Relaxed structures from a DFT study of an N vacancy near the interface of Si3N4 on the polar faces of GaN

They can include metastable forms and reference structures, such as a clean host or a free molecule. Learned potentials proposed many of the starting structures, and made any amorphous part.

A periodic cell (Ga75H21N145Si50, charge +3), relaxed in r2SCAN:
291
Lattice="11.4786 0 0 -0.4415 11.4701 0 -0.2932 -0.2245 23.9293" pbc="T T T"
H 7.215 10.317 0.014
N 10.143 1.232 0.427
N 0.025 6.65 0.533
N 9.166 4.41 0.672
N 6.989 1.974 0.811
N 3.84 2.716 0.83
N 6.122 4.991 0.752
N 2.167 8.863 0.816
N 10.533 9.648 0.767
N 4.301 11.098 0.779
N 1.694 0.423 0.863
N 0.752 3.576 0.858
N 3.06 5.802 0.886
N 8.295 7.364 0.914
N 5.261 8.092 0.879
N 7.406 10.413 1.002
Ga 8.736 2.504 1.211
Ga 0.382 1.644 1.261
Ga 10.911 4.93 1.335
Ga 1.771 7.048 1.338
Ga 10.118 7.857 1.315
Ga 9.216 10.974 1.284
Ga 6.519 0.278 1.428
Ga 3.388 0.903 1.434
Ga 5.692 3.186 1.381
Ga 2.616 4.098 1.382
Ga 7.831 5.572 1.431
Ga 4.769 6.281 1.387
Ga 0.835 10.169 1.364
Ga 6.993 8.626 1.534
Ga 3.916 9.348 1.473
N 0.344 1.722 3.324
N 8.796 2.509 3.262
N 10.937 4.862 3.3
N 1.687 7.097 3.342
N 10.098 7.856 3.296
N 9.214 10.942 3.284
N 6.527 0.201 3.393
N 3.471 0.954 3.401
N 5.644 3.268 3.361
N 2.567 4.012 3.409
N 7.867 5.557 3.367
N 4.811 6.326 3.374
N 6.998 8.618 3.447
N 3.905 9.37 3.401
N 0.81 10.124 3.354
Ga 0.777 3.521 3.511
Ga 1.691 0.442 3.948
Ga 7.006 1.996 3.927
Ga 9.185 4.27 3.939
Ga 3.025 5.831 3.937
Ga 10.523 9.654 3.949
Ga 10.069 1.233 3.96
Ga 3.906 2.727 4
Ga 6.095 5.036 3.993
Ga -0.056 6.629 3.975
Ga 8.342 7.344 3.992
Ga 5.228 8.096 4.033
Ga 2.126 8.87 4.002
Ga 7.446 10.43 3.98
Ga 4.346 11.158 4.043
N 1.703 0.453 5.943
N 10.093 1.229 5.943
N 7.026 1.98 5.913
N 9.213 4.264 5.908
N 6.102 5.028 5.946
N 3.02 5.814 5.925
N -0.055 6.598 5.936
N 8.345 7.345 5.944
N 10.532 9.664 5.923
N 7.445 10.415 5.94
N 3.912 2.728 5.964
N 5.229 8.11 5.973
N 2.141 8.863 5.957
N 4.339 11.165 5.991
Ga 6.556 0.205 6.602
Ga 3.461 0.951 6.647
Ga 8.758 2.485 6.606
Ga 5.731 3.229 6.595
Ga 7.838 5.577 6.563
Ga 4.822 6.344 6.601
Ga 1.722 7.093 6.612
Ga 10.077 7.926 6.606
Ga 7.001 8.631 6.577
Ga 3.901 9.379 6.617
Ga 0.824 10.095 6.628
Ga 9.176 10.874 6.619
Ga 2.94 4.126 6.731
Ga 10.72 5.042 6.699
Ga 0.297 1.367 6.765
N 8.758 2.491 8.539
N 5.665 3.233 8.535
N 10.995 4.784 8.531
N 7.884 5.558 8.489
N 4.788 6.284 8.536
N 1.721 7.087 8.535
N 10.113 7.901 8.542
N 7 8.623 8.512
N 3.894 9.353 8.546
N 6.55 0.191 8.555
N 3.446 0.961 8.583
N 0.384 1.713 8.612
N 2.587 4.016 8.569
N 0.817 10.144 8.586
N 9.216 10.906 8.566
Ga 8.333 7.354 9.136
Ga 10.049 1.213 9.246
Ga 6.986 1.968 9.211
Ga 9.176 4.283 9.166
Ga 6.127 5.012 9.178
Ga 3.022 5.831 9.244
Ga -0.04 6.63 9.177
Ga 5.239 8.085 9.157
Ga 2.146 8.863 9.247
Ga 7.439 10.391 9.21
Ga 4.329 11.128 9.199
Ga 1.736 0.41 9.334
Ga 3.923 2.717 9.267
Ga 0.838 3.507 9.256
Ga 10.546 9.681 9.316
N 8.347 7.371 11.035
N 9.204 4.335 11.06
N 6.145 4.977 11.112
N -0.055 6.626 11.067
N 5.247 8.041 11.077
N 4.277 11.088 11.121
N 10.061 1.235 11.155
N 6.994 1.959 11.159
N 3.9 2.747 11.189
N 0.832 3.521 11.217
N 3.009 5.796 11.157
N 2.149 8.826 11.184
N 7.431 10.392 11.162
N 1.714 0.416 11.272
N 10.554 9.738 11.322
Ga 6.476 0.152 11.738
Ga 8.77 2.559 11.727
Ga 10.964 4.861 11.682
Ga 7.871 5.623 11.74
Ga 4.806 6.249 11.728
Ga 6.999 8.582 11.719
Ga 5.674 3.212 11.812
Ga 1.68 7.048 11.845
Ga 10.089 7.893 11.752
Ga 3.937 9.277 11.78
Ga 3.486 0.948 11.901
Ga 0.354 1.704 11.868
Ga 9.122 10.99 11.916
Ga 2.61 4.045 11.95
Ga 0.931 10.088 12.046
H 0.227 1.524 13.399
H 3.675 1.09 13.461
N 6.109 0.007 13.561
N 8.95 2.946 13.561
N 10.8 5.191 13.595
N 8.087 5.77 13.639
N 5.021 6.095 13.608
N 10.002 7.813 13.635
N 6.988 8.274 13.595
N 1.407 7.119 13.747
N 4.065 8.678 13.747
N 2.956 4.271 13.805
N 9.04 -0.022 13.935
N 5.589 3.126 13.877
H -0.012 4.525 14.029
N 1.568 9.806 13.957
H 6.56 3.384 14.1
Si 9.154 4.568 14.101
H 4.268 9.611 14.142
Si 8.405 7.416 14.164
Si 5.502 7.604 14.209
Si -0.213 6.83 14.281
Si 4.562 4.644 14.374
H 0.457 2.651 14.472
Si 2.389 8.328 14.496
H 9.337 10.955 14.499
Si 5.633 1.329 14.618
Si 6.971 11.16 14.629
Si 8.851 1.709 14.727
N 0.556 3.401 15.158
N 7.28 1.361 15.299
Si 2.18 3.899 15.281
Si 0.899 10.594 15.255
N 1.529 0.802 15.502
N 10.674 10.639 15.674
N 9.208 4.319 15.762
N 4.668 0.456 15.911
N 10.111 1.83 15.913
N 3.378 2.733 15.851
N 5.698 7.639 15.913
N 8.473 7.851 15.861
N 6.594 10.16 15.93
N -0.383 6.78 16.021
N 4.717 4.827 16.097
Si 10.622 3.454 16.189
N 2.81 8.036 16.174
Si -0.091 0.797 16.287
Si 3.027 1.171 16.284
H 9.039 5.102 16.38
N 1.959 5.252 16.401
Si 7.043 8.576 16.452
Si 9.809 7.577 16.905
Si 4.38 7.92 16.91
N 1.292 10.02 16.891
Si 5.277 10.853 16.927
Si 4.545 3.335 16.994
H 6.44 2.065 17.084
Si 3.451 5.387 17.211
Si 0.508 5.745 17.161
Si -0.361 10.186 17.296
N 4.252 9.57 17.536
N 11.083 4.203 17.626
Si 2.515 9.165 17.607
N 5.703 2.355 17.732
H 6.809 6.037 17.845
N 2.594 1.345 17.931
N 10.307 8.906 17.943
N -0.138 0.305 18.004
N 9.399 6.425 18.092
N 4.065 6.692 18.11
N 6.86 0.108 18.176
N 3.499 3.995 18.207
N 7.089 8.755 18.16
H 2.044 0.604 18.339
H 8.748 2.135 18.643
N 0.608 6.74 18.595
Si 7.928 5.984 18.798
Si 2.667 2.724 18.938
Si 7.377 10.349 18.884
N 9.643 2.197 19.123
Si 10.066 3.879 19.06
Si 5.925 1.259 19.155
N 8.358 4.418 19.342
N 2.11 8.848 19.34
Si 10.361 0.674 19.407
Si 10.567 6.505 19.375
N 8.982 10.662 19.507
Si 10.114 9.289 19.645
Si 6.5 8.114 19.721
Si 4.277 6.271 19.831
Si 1.611 7.265 19.939
N 4.98 -0.074 19.958
N 1.294 3.022 19.973
N 3.796 2.298 20.138
N 10.929 4.973 20.091
N 5.429 4.896 20.179
N 2.565 5.854 20.281
N 7.497 6.853 20.255
N 9.901 7.765 20.323
N 4.894 7.916 20.281
N 6.64 9.744 20.322
N 6.395 2.462 20.378
Si 7.109 4.029 20.426
N 2.139 0.312 20.516
Si 1.132 4.652 20.61
N -0.028 9.88 20.608
Si 1.715 10.057 20.586
Si 3.774 0.733 20.791
Si 4.892 3.36 20.751
Si 4.781 9.723 20.803
Si 1.127 1.592 21.05
N 10.985 0.934 21.132
H -0.39 10.691 21.124
Si 8.69 7.375 21.466
H 0.168 8.238 21.52
N 0.708 7.372 21.567
N 3.136 9.867 21.685
Si 7.26 10.086 21.913
N 8.355 0.287 22.131
N 7.355 4.298 22.171
N 0.779 4.831 22.335
N 8.209 8.744 22.339
H 7.54 0.844 22.412
N 4.51 3.638 22.416
N 9.543 6.027 22.367
N 5.533 10.138 22.415
N 4.074 0.932 22.476
Si 9.792 1.26 22.451
N 10.116 3.035 22.526
N 1.659 2.289 22.555
H 5.487 6.136 22.564
Si -0.167 6.243 22.617
Si 8.958 4.402 22.81
Si 5.78 4.732 22.916
Si 4.05 10.819 22.945
Si 3.427 2.401 23.023
Si 0.37 3.353 23.031
H 1.933 8.639 23.721
H 10.165 9.402 23.674
H 7.947 7.306 23.831
H 5.008 7.929 23.787

A periodic cell (Ga75H21N145Si50, charge -4, net moment 1 μB), relaxed in r2SCAN:
291
Lattice="11.4786 0 0 -0.4415 11.4701 0 -0.2932 -0.2245 23.9293" pbc="T T T"
H 7.21 10.342 0.022
N 10.143 1.232 0.418
N 0.034 6.674 0.483
N 9.138 4.395 0.629
N 1.677 0.446 0.798
N 6.962 1.972 0.777
N 3.817 2.723 0.832
N 0.735 3.582 0.803
N 6.119 4.983 0.754
N 3.044 5.79 0.816
N 2.156 8.882 0.838
N 10.532 9.651 0.785
N 4.288 11.1 0.789
N 8.297 7.365 0.915
N 5.25 8.09 0.892
N 7.402 10.418 1.008
Ga 8.709 2.506 1.263
Ga 10.906 4.918 1.341
Ga 9.224 10.983 1.337
Ga 0.389 1.691 1.369
Ga 5.669 3.179 1.434
Ga 4.729 6.267 1.424
Ga 1.777 7.044 1.366
Ga 10.13 7.853 1.366
Ga 0.83 10.213 1.417
Ga 6.515 0.29 1.477
Ga 3.343 0.919 1.48
Ga 2.551 4.111 1.475
Ga 7.84 5.566 1.464
Ga 3.904 9.349 1.517
Ga 6.99 8.622 1.565
N 8.772 2.522 3.248
N 10.865 4.957 3.184
N 0.328 1.766 3.299
N 1.685 7.118 3.328
N 10.092 7.893 3.307
N 9.199 10.955 3.293
N 6.512 0.219 3.414
N 3.445 0.98 3.417
N 5.624 3.278 3.379
N 2.528 4.033 3.386
N 7.849 5.569 3.369
N 4.801 6.336 3.373
N 3.897 9.391 3.424
N 0.803 10.163 3.376
N 6.99 8.63 3.458
Ga 1.634 0.514 4.031
Ga 10.085 1.267 4.01
Ga 6.999 2.026 3.99
Ga 9.229 4.292 3.992
Ga 6.091 5.052 4.037
Ga 2.999 5.818 4.015
Ga -0.067 6.607 4.025
Ga 8.349 7.347 4.02
Ga 2.1 8.881 4.04
Ga 10.515 9.672 3.998
Ga 7.443 10.446 4.025
Ga 3.84 2.787 4.061
Ga 0.664 3.634 4.084
Ga 5.216 8.099 4.07
Ga 4.314 11.193 4.082
N 10.004 1.154 5.94
N 6.975 2.01 5.945
N 9.244 4.259 5.911
N 3.101 5.908 5.941
N -0.041 6.581 5.938
N 10.517 9.645 5.95
N 1.629 0.528 5.991
N 3.838 2.816 6.004
N 6.137 5.058 5.972
N 8.348 7.353 5.955
N 5.239 8.145 5.994
N 2.121 8.918 5.979
N 7.417 10.412 5.966
N 4.309 11.207 6.018
Ga -0.024 4.337 6.371
Ga 6.543 0.234 6.605
Ga 3.391 1.034 6.643
Ga 8.783 2.511 6.571
Ga 5.636 3.277 6.599
Ga 7.959 5.53 6.55
Ga 4.818 6.342 6.604
Ga 1.702 7.081 6.576
Ga 10.142 7.829 6.586
Ga 7.014 8.627 6.582
Ga 3.883 9.402 6.615
Ga 0.79 10.197 6.623
Ga 9.19 10.893 6.616
Ga 0.282 1.887 6.687
Ga 2.432 4.136 6.67
N 8.77 2.487 8.545
N 7.915 5.568 8.495
N 1.742 7.093 8.537
N 7.015 8.632 8.531
N 6.554 0.205 8.57
N 3.451 0.98 8.601
N 5.687 3.25 8.554
N 11.044 4.758 8.562
N 4.814 6.32 8.552
N 10.13 7.894 8.55
N 3.902 9.375 8.56
N 0.829 10.144 8.601
N 9.215 10.898 8.586
N 0.397 1.674 8.732
N 2.648 4.032 8.676
Ga 9.27 4.296 9.083
Ga 6.156 5.041 9.134
Ga -0.033 6.552 9.093
Ga 8.36 7.351 9.112
Ga 5.248 8.105 9.141
Ga 10.092 1.22 9.22
Ga 7.01 1.994 9.197
Ga 0.865 3.498 9.236
Ga 3.04 5.814 9.215
Ga 2.14 8.855 9.214
Ga 7.447 10.406 9.192
Ga 4.324 11.163 9.181
Ga 1.716 0.431 9.316
Ga 3.929 2.759 9.26
Ga 10.556 9.668 9.269
N 8.359 7.393 11.042
N 9.204 4.34 11.051
N 6.155 5.045 11.071
N -0.041 6.642 11.053
N 5.259 8.088 11.084
N 4.291 11.117 11.119
N 10.055 1.24 11.17
N 6.992 1.973 11.178
N 3.928 2.753 11.212
N 3.026 5.823 11.167
N 2.16 8.841 11.19
N 7.434 10.409 11.163
N 1.73 0.416 11.299
N 0.85 3.522 11.287
N 10.564 9.74 11.324
Ga 10.979 4.863 11.615
Ga 8.772 2.569 11.701
Ga 7.884 5.628 11.69
Ga 4.814 6.292 11.699
Ga 10.113 7.894 11.721
Ga 7.015 8.607 11.703
Ga 3.942 9.318 11.748
Ga 6.479 0.169 11.752
Ga 5.692 3.284 11.799
Ga 1.69 7.054 11.81
Ga 3.494 0.973 11.902
Ga 0.359 1.708 11.852
Ga 2.629 4.053 11.923
Ga 9.136 10.996 11.868
Ga 0.934 10.108 12.005
H 0.201 1.491 13.398
H 3.752 1.051 13.481
N 8.965 2.934 13.567
N 10.803 5.2 13.578
N 8.094 5.777 13.627
N 4.936 6.24 13.604
N 10.01 7.818 13.636
N 7.009 8.312 13.61
N 5.675 11.302 13.58
N 5.677 3.493 13.714
N 1.416 7.122 13.748
N 2.974 4.298 13.805
N 4.058 8.759 13.77
N 9.04 -0.04 13.942
H 6.632 3.691 14.005
H 0.003 4.532 13.971
N 1.553 9.794 13.982
Si 9.163 4.565 14.065
Si 8.411 7.413 14.141
H 4.234 9.716 14.116
Si 5.49 7.695 14.195
Si 4.597 4.729 14.301
Si -0.205 6.827 14.253
H 0.456 2.635 14.426
Si 2.398 8.335 14.48
H 9.347 10.943 14.477
Si 5.517 1.171 14.608
Si 6.98 11.11 14.641
Si 8.814 1.68 14.707
N 0.571 3.369 15.136
Si 2.206 3.866 15.244
N 7.255 1.298 15.282
Si 0.893 10.568 15.273
N 1.512 0.769 15.539
N 9.223 4.322 15.738
N 10.669 10.608 15.707
N 3.358 2.671 15.848
N 10.093 1.812 15.915
N 5.701 7.629 15.916
N 8.48 7.832 15.865
N 4.602 0.276 16.005
N -0.373 6.77 16.016
N 6.605 10.131 15.979
Si 10.627 3.433 16.143
N 4.704 4.809 16.067
N 2.817 8.026 16.178
Si -0.111 0.777 16.288
Si 3.026 1.11 16.308
H 9.093 5.118 16.347
N 1.96 5.213 16.403
Si 7.05 8.549 16.462
Si 4.556 3.293 16.917
Si 9.819 7.561 16.894
Si 4.382 7.872 16.915
N 1.299 9.999 16.925
H 6.401 1.964 17.012
Si 5.256 10.773 16.968
Si 0.51 5.719 17.141
Si 3.461 5.338 17.193
Si -0.353 10.174 17.32
N 11.073 4.177 17.598
Si 2.526 9.125 17.615
N 4.275 9.476 17.624
N 5.701 2.303 17.682
H 6.813 6.026 17.827
N 2.579 1.31 17.949
N -0.15 0.288 18.022
N 10.311 8.888 17.953
N 9.4 6.412 18.085
N 4.065 6.641 18.104
N 6.856 0.072 18.197
N 3.526 3.944 18.176
N 7.105 8.718 18.179
H 2.017 0.582 18.361
H 8.757 2.1 18.594
N 0.607 6.713 18.582
Si 7.928 5.968 18.784
Si 2.676 2.701 18.922
Si 7.373 10.318 18.897
Si 10.053 3.856 19.027
Si 5.912 1.243 19.132
N 9.629 2.174 19.112
N 8.344 4.396 19.311
N 2.1 8.815 19.349
Si 10.355 0.659 19.428
Si 10.568 6.483 19.367
N 8.976 10.639 19.517
Si 6.493 8.086 19.735
Si 10.108 9.267 19.652
Si 4.271 6.237 19.82
N 1.289 2.999 19.942
Si 1.604 7.232 19.936
N 4.966 -0.087 19.952
N 3.793 2.278 20.131
N 5.419 4.869 20.15
N 10.918 4.943 20.055
N 7.494 6.82 20.247
N 6.387 2.449 20.345
N 2.56 5.819 20.26
N 9.893 7.741 20.314
N 4.888 7.88 20.289
N 6.625 9.717 20.329
Si 7.1 4.015 20.414
N 2.134 0.288 20.517
Si 1.112 4.619 20.598
N -0.035 9.861 20.612
Si 1.714 10.034 20.594
Si 3.767 0.718 20.799
Si 4.886 3.34 20.751
Si 4.771 9.716 20.811
Si 1.122 1.577 21.047
N 10.981 0.912 21.13
H -0.391 10.685 21.115
N 0.705 7.34 21.53
Si 8.691 7.337 21.469
H 0.176 8.211 21.498
N 3.132 9.855 21.684
Si 7.25 10.068 21.926
N 8.35 0.261 22.135
N 7.345 4.282 22.141
N 0.759 4.813 22.295
N 9.539 5.995 22.332
N 8.197 8.717 22.304
N 4.51 3.618 22.403
N 5.517 10.131 22.407
H 7.558 0.789 22.524
N 4.07 0.925 22.47
Si 9.79 1.242 22.513
N 1.669 2.293 22.516
N 10.108 3.017 22.482
H 5.487 6.095 22.539
Si -0.165 6.23 22.636
Si 8.947 4.37 22.811
Si 5.776 4.704 22.945
Si 0.368 3.34 23.028
Si 4.042 10.82 22.979
Si 3.416 2.393 23.052
H 1.921 8.673 23.747
H 10.19 9.417 23.694
H 7.952 7.298 23.835
H 4.987 7.925 23.803

A periodic cell (Ga75H21N145Si50, charge -3), relaxed in r2SCAN:
291
Lattice="11.4786 0 0 -0.4415 11.4701 0 -0.2932 -0.2245 23.9293" pbc="T T T"
H 7.22 10.327 0.023
N 10.144 1.237 0.417
N 0.033 6.677 0.487
N 9.139 4.402 0.631
N 1.679 0.448 0.802
N 6.963 1.974 0.781
N 3.817 2.726 0.837
N 0.736 3.586 0.805
N 6.117 4.985 0.76
N 3.044 5.789 0.825
N 2.157 8.883 0.843
N 10.534 9.653 0.788
N 4.288 11.102 0.788
N 8.298 7.366 0.919
N 5.252 8.091 0.899
N 7.403 10.417 1.01
Ga 8.711 2.508 1.262
Ga 10.907 4.919 1.344
Ga 9.225 10.984 1.335
Ga 0.39 1.694 1.367
Ga 5.669 3.179 1.438
Ga 4.729 6.268 1.43
Ga 1.778 7.045 1.369
Ga 10.131 7.856 1.368
Ga 0.832 10.214 1.418
Ga 6.517 0.289 1.475
Ga 3.344 0.92 1.483
Ga 2.551 4.111 1.482
Ga 7.84 5.568 1.468
Ga 3.905 9.351 1.519
Ga 6.991 8.622 1.57
N 10.87 4.95 3.19
N 0.332 1.763 3.301
N 8.775 2.518 3.251
N 1.689 7.114 3.335
N 10.096 7.887 3.311
N 9.203 10.95 3.295
N 6.515 0.214 3.416
N 3.448 0.975 3.422
N 5.626 3.273 3.385
N 2.528 4.028 3.396
N 7.851 5.564 3.374
N 4.804 6.33 3.381
N 3.901 9.387 3.429
N 0.806 10.16 3.38
N 6.993 8.624 3.465
Ga 1.638 0.509 4.031
Ga 10.088 1.261 4.008
Ga 7.003 2.02 3.989
Ga 9.23 4.287 3.994
Ga 6.094 5.046 4.039
Ga 3.003 5.813 4.018
Ga -0.063 6.603 4.025
Ga 8.353 7.341 4.022
Ga 2.103 8.877 4.042
Ga 10.52 9.668 3.997
Ga 7.447 10.441 4.024
Ga 3.843 2.781 4.065
Ga 0.666 3.625 4.083
Ga 5.219 8.093 4.072
Ga 4.318 11.188 4.084
N 10.015 1.146 5.942
N 9.252 4.25 5.917
N -0.035 6.566 5.943
N 1.635 0.519 5.997
N 6.982 1.999 5.95
N 3.842 2.804 6.014
N 6.142 5.046 5.978
N 3.105 5.894 5.95
N 8.354 7.34 5.961
N 5.243 8.13 6.002
N 2.125 8.908 5.986
N 10.525 9.634 5.954
N 7.424 10.402 5.97
N 4.313 11.196 6.026
Ga -0.027 4.343 6.367
Ga 6.55 0.221 6.602
Ga 3.395 1.022 6.644
Ga 8.791 2.499 6.567
Ga 5.642 3.265 6.596
Ga 7.962 5.518 6.552
Ga 4.824 6.326 6.609
Ga 1.709 7.071 6.577
Ga 10.148 7.818 6.584
Ga 7.019 8.615 6.579
Ga 3.889 9.388 6.615
Ga 0.797 10.19 6.625
Ga 9.198 10.884 6.612
Ga 0.292 1.879 6.686
Ga 2.435 4.123 6.673
N 8.782 2.472 8.546
N 7.915 5.549 8.505
N 1.749 7.079 8.542
N 7.02 8.613 8.532
N 6.562 0.185 8.577
N 3.458 0.965 8.617
N 5.693 3.229 8.561
N 11.05 4.747 8.562
N 4.825 6.292 8.568
N 10.136 7.882 8.553
N 3.91 9.354 8.567
N 0.839 10.137 8.613
N 9.224 10.885 8.587
N 0.409 1.66 8.749
N 2.654 4.019 8.692
Ga 9.278 4.283 9.078
Ga 6.164 5.012 9.146
Ga -0.027 6.541 9.091
Ga 8.367 7.334 9.107
Ga 5.257 8.08 9.139
Ga 10.101 1.205 9.218
Ga 7.024 1.976 9.179
Ga 0.868 3.487 9.233
Ga 3.046 5.802 9.219
Ga 2.145 8.84 9.213
Ga 7.459 10.383 9.182
Ga 4.332 11.14 9.171
Ga 1.725 0.42 9.331
Ga 3.935 2.746 9.251
Ga 10.564 9.656 9.266
N 9.213 4.326 11.046
N 8.363 7.37 11.038
N 6.163 4.983 11.113
N -0.038 6.63 11.053
N 5.265 8.044 11.088
N 4.298 11.084 11.127
N 10.066 1.225 11.173
N 7.009 1.948 11.169
N 3.933 2.74 11.232
N 3.03 5.81 11.18
N 2.161 8.826 11.191
N 7.449 10.378 11.162
N 0.852 3.512 11.293
N 10.576 9.732 11.33
N 1.761 0.415 11.357
Ga 10.981 4.855 11.616
Ga 6.505 0.14 11.71
Ga 8.789 2.559 11.693
Ga 7.9 5.61 11.694
Ga 4.822 6.246 11.705
Ga 10.115 7.883 11.715
Ga 7.018 8.576 11.698
Ga 3.945 9.271 11.743
Ga 5.707 3.222 11.788
Ga 1.686 7.043 11.812
Ga 3.536 0.958 11.861
Ga 0.36 1.706 11.868
Ga 2.617 4.049 11.92
Ga 9.146 10.981 11.862
Ga 0.942 10.089 12.019
H 0.176 1.508 13.412
N 6.105 -0.073 13.538
H 3.992 1.181 13.526
N 8.943 2.945 13.558
N 10.796 5.197 13.58
N 8.09 5.772 13.629
N 5.026 6.094 13.611
N 10.004 7.816 13.629
N 6.99 8.275 13.599
N 2.962 4.266 13.81
N 1.407 7.115 13.75
N 4.064 8.662 13.756
N 5.595 3.149 13.87
N 9.012 -0.014 13.957
H -0.005 4.532 13.976
N 1.583 9.798 13.982
H 6.561 3.375 14.127
Si 9.157 4.567 14.069
Si 8.408 7.411 14.139
H 4.271 9.605 14.122
Si 5.503 7.6 14.193
Si -0.216 6.826 14.254
H 0.439 2.65 14.433
Si 4.57 4.637 14.35
Si 5.501 1.281 14.495
Si 2.39 8.319 14.485
H 9.312 10.959 14.494
Si 6.945 11.17 14.624
Si 8.803 1.703 14.707
N 0.552 3.376 15.152
N 7.21 1.362 15.252
Si 2.176 3.887 15.26
Si 0.897 10.581 15.26
N 1.515 0.789 15.507
N 9.203 4.325 15.742
N 10.671 10.627 15.683
N 3.36 2.712 15.85
N 4.63 0.412 15.906
N 10.077 1.823 15.912
N 5.696 7.633 15.912
N 8.471 7.854 15.854
N 6.583 10.162 15.936
N -0.388 6.78 16.012
N 4.709 4.813 16.09
Si 10.607 3.445 16.159
N 2.803 8.025 16.181
Si -0.116 0.794 16.27
Si 3.014 1.15 16.284
H 9.065 5.123 16.347
N 1.95 5.236 16.398
Si 7.038 8.578 16.439
Si 9.807 7.578 16.89
Si 4.376 7.91 16.904
N 1.291 10.021 16.91
Si 5.26 10.847 16.914
H 6.389 2.013 17.026
Si 4.533 3.319 16.97
Si 0.495 5.738 17.144
Si 3.448 5.373 17.198
Si -0.363 10.192 17.304
N 4.25 9.554 17.543
N 11.065 4.196 17.601
Si 2.512 9.151 17.604
N 5.686 2.331 17.702
H 6.809 6.04 17.82
N 2.583 1.332 17.93
N 10.302 8.908 17.938
N -0.153 0.31 18.001
N 9.393 6.429 18.082
N 4.064 6.678 18.099
N 6.847 0.106 18.172
N 3.492 3.98 18.19
N 7.084 8.754 18.155
H 2.037 0.594 18.346
H 8.735 2.124 18.626
N 0.599 6.736 18.578
Si 7.92 5.984 18.782
Si 2.663 2.715 18.931
Si 7.362 10.347 18.881
Si 10.047 3.876 19.035
Si 5.904 1.262 19.142
N 9.629 2.195 19.107
N 8.339 4.415 19.315
N 2.104 8.836 19.335
Si 10.353 0.679 19.418
Si 10.562 6.504 19.367
N 8.969 10.663 19.497
Si 10.1 9.288 19.64
Si 6.492 8.115 19.72
Si 4.269 6.261 19.821
N 4.964 -0.073 19.946
N 1.282 3.015 19.946
Si 1.599 7.254 19.932
N 3.799 2.289 20.119
N 5.412 4.886 20.146
N 10.916 4.965 20.055
N 7.487 6.846 20.236
N 2.558 5.844 20.256
N 9.885 7.763 20.307
N 4.884 7.91 20.272
N 6.625 9.744 20.316
N 6.386 2.465 20.351
Si 7.096 4.032 20.42
N 2.132 0.308 20.504
Si 1.108 4.639 20.601
N -0.037 9.881 20.59
Si 1.711 10.053 20.583
Si 3.765 0.731 20.8
Si 4.882 3.357 20.754
Si 4.768 9.733 20.808
Si 1.117 1.589 21.049
N 10.978 0.924 21.123
H -0.395 10.701 21.1
N 0.698 7.359 21.524
Si 8.685 7.358 21.466
H 0.164 8.227 21.493
N 3.127 9.873 21.674
Si 7.246 10.089 21.919
N 8.346 0.28 22.13
N 7.34 4.301 22.145
N 0.758 4.828 22.297
N 9.535 6.013 22.33
N 8.191 8.738 22.299
N 4.503 3.63 22.404
N 5.514 10.146 22.4
H 7.554 0.808 22.519
N 4.067 0.937 22.469
Si 9.787 1.255 22.511
N 1.667 2.304 22.517
N 10.107 3.031 22.481
H 5.478 6.106 22.547
Si -0.169 6.245 22.637
Si 8.945 4.385 22.813
Si 0.367 3.353 23.03
Si 5.771 4.715 22.952
Si 4.039 10.831 22.978
Si 3.413 2.403 23.056
H 10.194 9.419 23.696
H 7.952 7.293 23.839
H 4.989 7.923 23.809
H 1.921 8.672 23.752
